Simulation summary

PET-OMat-S (machine-learned potential) predicts that tetragonal CaTi$_{2}$Ga$_{4}$ (space group I4/mmm, no. 139) has a VRH shear modulus G of 52.17 GPa, a Young's modulus E in the Hill approximation of 127.3 GPa, an elastic modulus C$_{11}$ of 136.5 GPa, an elastic modulus C$_{12}$ of 64.20 GPa, an elastic modulus C$_{13}$ of 35.79 GPa and an elastic modulus C$_{33}$ of 140.1 GPa. DFT (PBEsol) predicts that trigonal Rb$_{2}$MgFeH$_{6}$ (space group P$\bar{3}$m1, no. 164) has a VRH shear modulus G of 13.47 GPa, a Young's modulus E in the Hill approximation of 33.47 GPa, an elastic modulus C$_{11}$ of 37.43 GPa, an elastic modulus C$_{12}$ of 13.12 GPa, an elastic modulus C$_{13}$ of -1.72 GPa and an elastic modulus C$_{33}$ of 114.0 GPa.